DFT results

Calculations on Cu3Cr2F17 (#12) (element: Cr) with r2SCAN+U+V (U and V by linear response) yield a largest moment of an atom by r2SCAN+U+V of 1.61 μB.